Task: estimate the r2SCAN result for the Re-Ga compound Re₃Ga (space group I4/mmm).
Answer: formation energy 0.25 eV/atom

Q: What does LDA give for rutile titanium dioxide (remark: doubtful: it includes the strain energy of another functional's geometry)?
A: The formation energy is -3.43 eV/atom.
Measurements on it find a formation enthalpy of -944.75 kJ/mol (rutile, 298.15 K, oxygen combustion calorimetry).

Q: What does WC give for ZrHf₂CB₂ (space group P3m1) (remark: doubtful: it includes the strain energy of another functional's geometry)?
A: The formation energy is -0.61 eV/atom.

Task: estimate the PET-OMat-S (machine-learned potential) result for GaIn₂As₂Sb (space group P3m1).
Answer: formation energy -0.16 eV/atom

Q: What does PBEsol give for GdLaO3 (space group P3m1)?
A: The formation energy is -3.53 eV/atom.

Task: estimate the r2SCAN result for SnPtS4 (space group C2/m) (remark: doubtful: it includes the strain energy of another functional's geometry).
Answer: formation energy -0.50 eV/atom

Q: What does PBE give for Sc2AlN3 (space group Immm)?
A: The formation energy is -1.58 eV/atom.

Task: estimate the PBE result for lanthanum yttrium aluminum oxide (LaY₂AlO₆) (space group R3) (remark: doubtful: it includes the strain energy of another functional's geometry).
Answer: formation energy -3.22 eV/atom